Simulation summary

Y2Si2Se7 (C2/m)
functional: r2SCAN
heat of formation: -1.08 eV atom⁻¹

AlIn3Ge4O14 (R-3m)
functional: HSE06
heat of formation: -1.80 eV atom⁻¹

Na2Li4UO6 (P-3m1)
functional: HSE06
heat of formation: -2.21 eV atom⁻¹

PdNi6In3Sn2 (P-3m1)
functional: PBEsol
heat of formation: -0.17 eV atom⁻¹

CaAl2As2 (R-3m)
functional: r2SCAN-L
heat of formation: -0.80 eV atom⁻¹

ZrGaMg2 (I4/mmm)
functional: PET-OMAD-S (machine-learned potential)
heat of formation: -0.11 eV atom⁻¹

NbPt (Pm-3m)
functional: RPA@PBEsol
remark: doubtful: it includes the strain energy of another functional's geometry
heat of formation: -0.32 eV atom⁻¹

W3ZrS6Te2 (Imm2)
functional: r2SCAN+D3(BJ)
heat of formation: -0.87 eV atom⁻¹

TaCo2Al3 (P4/mmm)
functional: MS0
remark: doubtful: it includes the strain energy of another functional's geometry
heat of formation: -0.53 eV atom⁻¹

HfPdRuGa (F-43m)
functional: HSE06
heat of formation: -0.78 eV atom⁻¹

V3Mo2 (R-3m)
functional: vdW-DF-cx
remark: doubtful: it includes the strain energy of another functional's geometry
heat of formation: -0.12 eV atom⁻¹

Zn2Hg2S3Te (R3m)
functional: PET-MAD-S 1.6 (machine-learned potential)
heat of formation: -0.48 eV atom⁻¹

FeMo (Pm-3m)
functional: r2SCAN
heat of formation: 0.22 eV atom⁻¹

Pd3Ag2Sn (Cmmm)
functional: r2SCAN
heat of formation: -0.29 eV atom⁻¹

C10H8N2O2S (P-1)
functional: r2SCAN+D3(BJ)
heat of formation: -0.10 eV atom⁻¹

Co3PdNi4 (Cm)
functional: PBEsol
heat of formation: 0.05 eV atom⁻¹

MgHf2O5 (Cmcm)
functional: MS2
remark: doubtful: it includes the strain energy of another functional's geometry
heat of formation: -3.49 eV atom⁻¹

Pd2PtC2 (C2)
functional: HSE06
heat of formation: 0.81 eV atom⁻¹

C5H5NS3 (P-1)
functional: r2SCAN+D3(BJ)
heat of formation: 0.01 eV atom⁻¹

CuSnSiP3 (Cm)
functional: HSE06
remark: doubtful: it includes the strain energy of another functional's geometry
heat of formation: -0.12 eV atom⁻¹

Cr2CoGe (P4/mmm)
functional: r2SCAN
heat of formation: 0.23 eV atom⁻¹

NpN2 (Fm-3m)
functional: PBEsol
remark: doubtful
heat of formation: -1.01 eV atom⁻¹

cubic perovskite AgNiF3
functional: PBEsol
heat of formation: -1.32 eV atom⁻¹

W3NbS6Te2 (Imm2)
functional: MACE-MPA-0 (machine-learned potential)
remark: doubtful: it includes the strain energy of another functional's geometry
heat of formation: -0.65 eV atom⁻¹

Pb3HgSSe3 (Pm)
functional: HSE06
heat of formation: -0.41 eV atom⁻¹

Hf2S3Se (C2/m)
functional: PET-MAD-S 1.6+D3(BJ) (machine-learned potential)
heat of formation: -1.81 eV atom⁻¹

stannite copper cadmium tin sulphide (I-42m)
functional: LDA
remark: doubtful: it includes the strain energy of another functional's geometry
heat of formation: -0.51 eV atom⁻¹

Sn3SiO8 (I-42m)
functional: r2SCAN
heat of formation: -1.97 eV atom⁻¹

Au3SiTe4 (I-42m)
functional: PET-OMat-S (machine-learned potential)
heat of formation: -0.06 eV atom⁻¹

MnCo4Al2In (Pmmm)
functional: PET-OMat-S (machine-learned potential)
heat of formation: -0.23 eV atom⁻¹

Co4RuSi5 (P4/m)
functional: HSE06
heat of formation: -0.25 eV atom⁻¹

Cd2Al3GaSe8 (C2)
functional: PET-MAD-S 1.6 (machine-learned potential)
heat of formation: -0.92 eV atom⁻¹